DFT results

DFT-PBEsol run on ordered Sr₀.₇₅Ba₀.₂₅S (space group No. 123) finished: volume per atom = 28.0 Å3/atom
rVV10 run on ordered Sb₂S₁.₅Se₀.₅Te (space group No. 160), under +3.6% shear between [112̄0] and [11̄00] finished: theoretical minimum direct band gap = 0.261 eV
DFT-PBEsol run on SiGe (space group P63/mmc) finished: volume per atom = 17.6 Å3/atom
DFT-r2SCAN run on Ba₂AlO₃Cl (space group No. 129) finished: hole effective mass (harmonic mean over directions) = 1.536 mₑ
DFT-PBEsol run on t-ZrO₂ finished: lowest q = 0 optical phonon frequency ν_opt (minus sign if imaginary) = 117.5 cm-1, directionally averaged lattice thermal conductivity κL at 300 K = 5.486 W m-1 K-1, κL perpendicular to c at 300 K = 6.122 W m-1 K-1, κph ∥ c at 300 K = 4.215 W m-1 K-1, average κL at 300 K (isotopically pure) = 5.506 W m-1 K-1 [experiment: thermal conductivity = 3 W/(m K) (tetragonal (Y-TZP), ceramic, yttria-stabilised), thermal conductivity = 2.5 W/(m K) (tetragonal, ceramic, 293 K, Y2O3-stabilised (Y-TZP))]
DFT-r2SCAN run on Pd₂CuSn (space group No. 139), under biaxial strain of -4.5% in the (010) plane finished: strain along the (010) plane normal = 8.334 %
DFT-r2SCAN run on CaRh₃SnGe (space group No. 187) (remark: doubtful) finished: N(E) within ~0.4 eV of EF = 0.445 states/eV per atom
DFT-PBEsol run on Hf₃NbC₂Si₂ (space group No. 156) finished: compression modulus = 185 GPa
HISS run on ordered Ag₂Si₀.₅Ge₀.₅S₃ (space group No. 8) finished: theoretical E_gap = 1.61 eV
TM run on ZrTa₂C (space group No. 12) finished: N(E) within ~0.4 eV of EF = 0.532 states/eV per atom
r²SCAN+SOC run on Au₆LiAg (space group No. 65), +1.5% uniaxial deformation along [010] finished: N(E) within ~0.2 eV of EF = 0.254 states/eV per atom, energy relative to the unstrained structure = 0.738 meV atom⁻¹, applied uniaxial stress (σ > 0 for tension) = 0.950 GPa
MS1 run on BaLaZn₂Si₂ (space group No. 164) (remark: doubtful: it includes the strain energy of another functional's geometry) finished: formation energy = -0.47 eV/atom